{"formula": "La₂Pd₄AuSb₃", "sg": "P4̄m2, No. 115", "xc": "DFT-r2SCAN", "avg. Im ε_inter for λ from 800 to 2500 nm": 28}
{"formula": "cobalt(II) orthovanadate", "sg": "Cmc2₁, No. 36", "xc": "r2SCAN+U", "mean Co Bader volume [Å³]": 8.8, "mean V Bader volume [Å³]": 7.5, "mean O Bader volume [Å³]": 12.8}